DFT results

| Crystal | Symmetry | System | Theory | Remark | Isotropic component of the ¹⁷⁷Hf hyperfine tensor [MHz] | ¹⁷⁷Hf dipolar HFC A_dip (A∥ = A_iso + 2A_dip) [MHz] |
|---|---|---|---|---|---|---|
| monoclinic hafnium dioxide | P21/c | Si_Hf-V_Hf pair, charge -3, spin 1/2, about C1 symmetry, nucleus: Hf with 7 O at 2.03 to 2.23 Å, 2.11 Å from the atom with the most spin | DD-PBE0 on HSE06 geometries | the isotropic part lacks core polarization | -25.1 | -0.58 |